Simulation summary

barium platinum germanide BaPt2Ge2 (C2/c, #15) by r²SCAN -> electric field gradient (EFG) Vzz at platinum nuclei -16.5 ×10²¹ V/m², electric field gradient asymmetry η at the platinum nucleus 0.97
cesium copper gold chloride Cs2CuAuCl6 (I4/mmm, #139) by r²SCAN+rVV10 shifted to the HSE06 gap -> refractive index at a wavelength of 589 nm 1.30